First-principles data

Task: estimate the DFT-r2SCAN result for Ca4Ni10H13 (P4/nmm, #129).
Answer: ΔH_f -0.35 eV/atom

Task: estimate the r2SCAN+rVV10 result for HfMo2O5 (C2/c).
Answer: ΔH_f -2.61 eV/atom